1. HfTiB4 (P6/mmm), Nb substituting for Ti, 1 in 4: r2SCAN unit cell dimension a 3.093 Å, cell parameter along the c axis 6.727 Å, mean dopant–neighbour distance over the 12 closest atoms 2.417 Å, atomic volume change ΔΩ/Ω_0 0.903 %
2. Ge3N4, (0001) thin film, about 8 Å thick, with Sb for the outermost N: PBEsol CBM depth below vacuum 4.46 eV
3. Ga2AlP2As (P3m1): PET-OMat-S (machine-learned potential) shear modulus (VRH average) 45.27 GPa, VRH-averaged elastic modulus E 112.2 GPa, single-crystal elastic constant C11 139.3 GPa, single-crystal elastic constant C12 41.80 GPa, single-crystal elastic constant C13 33.11 GPa, single-crystal elastic constant C33 149.9 GPa
4. rhombohedral perovskite LaCoO3, (11-20) slab, 8.1 Å film: PET-MAD-S 1.6 (machine-learned potential) surface energy 1.49 J m-2
5. AlN, (11-20) slab, 7.8 Å film: HSE06@PBE calculated lowest direct band-gap energy E_dir 3.945 eV; vs observed: bulk AlN (2H, P63mc): band gap = 6.2 eV (direct)
6. ordered Zr0.5Ti0.5Si2 (Amm2), (010) slab, 3.6 Å film: PBEsol average DOS within approximately ±0.2 eV of the Fermi level 0.995 states/eV per atom
7. BeZnO2 (I-42d), (110) surface, 9.1 Å film: PBE CBM depth below vacuum 3.64 eV
8. In3GaSe2S2 (R3m), neutral Ga vacancy, under +2.4% of biaxial strain in the (0001) plane (on the ordered crystal's own axes), 32-atom cell, from the pure elements: rev-vdW-DF2 E_f 2.17 eV
9. GaAl3PSb3 (Cm): PBEsol formation energy per atom -0.17 eV/atom
10. Ga6PAs5 (P3m1), Zn substitutional on Ga (Zn_Ga) (site 1 of 6), 1 in 18: PBEsol substitutional energy 0.65 eV
11. FeTeS (P2_1/c): PBE formation energy per atom -0.08 eV/atom
12. WSeTe (P-3m1), freestanding sheet, 2 layers: HSE06@PBE calculated lowest direct band-gap energy E_dir 1.373 eV
13. TaNbP2O10 (P4mm): PBE density 4.746 g/cm³, mean nearest-neighbor separation 1.612 Å, unit cell dimension a 6.498 Å, cell parameter along the c axis 4.107 Å, mean nearest-neighbor distance d_NN(Nb) 1.769 Å, mean nearest-neighbor distance d_NN(Ta) 1.816 Å
14. Li3Al2GaS6 (C2): PBE+D3(BJ) mean interatomic distance between aluminum and its 4 nearest neighbouring atoms 2.310 Å, mean interatomic distance between gallium and its 4 nearest neighbouring atoms 2.352 Å
15. ordered W0.5Mo0.5Si2 (Cmmm), (100) slab, 4.5 Å film: PBEsol calculated band gap 0.00 eV
16. In3AlB2N6 (P31m): PET-OMAD-S (machine-learned potential) cell volume per atom 11.2 A^3/atom